First-principles data

[r2SCAN] tetragonal lithium metaaluminate in P4_12_12: density ρ = 2.63 g/cm3, cohesion energy = 5.67 eV/atom; vs lab value: density 2.55 g/cm³ (γ)
[r2SCAN+rVV10] triclinic Ba5(Se3)(HF2)2F6 in P1: density ρ = 4.71 g/cm3, cohesion energy = 4.76 eV/atom
[r2SCAN] orthorhombic SrPtAl in Pnma: density ρ = 7.55 g/cm3, cohesion energy = 4.58 eV/atom, density of states at the Fermi level = 0.48 per eV per atom
[r2SCAN] hexagonal TiNiGe in P6_3/mmc: density ρ = 7.28 g/cm3, cohesion energy = 5.01 eV/atom, density of states at the Fermi level = 0.47 per eV per atom; vs lab value: TiNiGe (NiTiSi type, Pnma): density 7.11 g/cm³ (293 K, X-ray density, X-ray diffraction)
[r2SCAN+rVV10] NbOBr3 in P-421m: density ρ = 4.45 g/cm3, E_hull (compound itself excluded from the hull) = -14 meV per atom, cohesion energy = 4.38 eV/atom
[r2SCAN+rVV10] tetragonal copper cadmium germanium selenide: density ρ = 5.73 g/cm3, E_hull (compound itself excluded from the hull) = 2 meV per atom, cohesion energy = 3.46 eV/atom; vs lab value: density 5.45 g/cm³ (α, stannite type)
[r2SCAN] HfFe4P2 in P42/mnm: density ρ = 8.70 g/cm3, E_hull (compound itself excluded from the hull) = 4 meV per atom, cohesion energy = 5.11 eV/atom, density of states at the Fermi level = 0.56 per eV per atom
[r2SCAN+U+rVV10] alpha-vanadium oxysulfate: density ρ = 3.52 g/cm3, E_hull (compound itself excluded from the hull) = 11 meV per atom; vs lab value: density 3.36 g/cm³ (α, powder, X-ray density)
[PBE] orthorhombic ErPdSn in Pnma: density ρ = 9.90 g/cm3, E_hull (compound itself excluded from the hull) = 20 meV per atom, density of states at the Fermi level = 0.45 per eV per atom
[r2SCAN+rVV10] trigonal KPdO2(NO3) in P3: density ρ = 3.68 g/cm3, E_hull (compound itself excluded from the hull) = 45 meV per atom, cohesion energy = 3.89 eV/atom, density of states at the Fermi level = 0.22 per eV per atom
[r2SCAN] hexagonal manganese(II) selenide in P6_422: density ρ = 4.97 g/cm3, cohesion energy = 3.71 eV/atom; vs lab value: MnSe (Fm-3m): cohesive energy 680 kJ/mol (heats of formation); MnSe (cubic, Fm-3m): density 5.45 g/cm³ (298 K)
[r2SCAN] PtBi2 in P31m: density ρ = 12.65 g/cm3, E_hull (compound itself excluded from the hull) = 53 meV per atom, cohesion energy = 3.64 eV/atom, density of states at the Fermi level = 0.31 per eV per atom; vs lab value: PtBi2 (pyrite, Pa-3): density 13.526 g/cm³ (298 K)
[r2SCAN+rVV10] tetragonal CsNaS in P4/nmm: density ρ = 3.53 g/cm3, E_hull (compound itself excluded from the hull) = -48 meV per atom, cohesion energy = 2.99 eV/atom
[PBE] tetragonal Ta2Os4PtAu in I4/mmm: density ρ = 20.34 g/cm3, E_hull (compound itself excluded from the hull) = 64 meV per atom, cohesion energy = 7.49 eV/atom, density of states at the Fermi level = 0.41 per eV per atom
[r2SCAN] rhombohedral Cs3RbSn in R-3m: density ρ = 2.53 g/cm3, E_hull (compound itself excluded from the hull) = 136 meV per atom, cohesion energy = 1.24 eV/atom, density of states at the Fermi level = 0.78 per eV per atom
[r2SCAN] Heusler Ru2MnSi in Fm-3m: density ρ = 9.30 g/cm3, cohesion energy = 5.69 eV/atom, density of states at the Fermi level = 0.49 per eV per atom